Calculated properties

With r²SCAN, we obtain for Zn at the Σ3 symmetric tilt boundary with (111) boundary plane and [11̄0] tilt axis in fcc Cu (1 solute atom per 0.66 nm²) (remark: this method missed its lab check) a segregation energy at the preferred site with respect to the substitutional position in bulk Cu (negative = exothermic) of 0.00 eV.